Computed values

NOCl (Pnma), at 3 GPa | r2SCANh (remark: doubtful: the step to a band edge, which was taken from another method's bands, may not hold here) | computed band-gap energy 2.61 eV
monoclinic MnIn₂S₂Se₂ (No. 5), up-up-down magnetic order | HSE06 | computed band-gap energy 2.04 eV
HfAlNbN3 (P-3m1), P-3m1 order with 0% unlike pairs | PBEsol | computed band-gap energy 0.00 eV
orthorhombic PdNi₂B (No. 63), +0.5% isotropic strain within the (001) plane | SCAN | computed band-gap energy 0.00 eV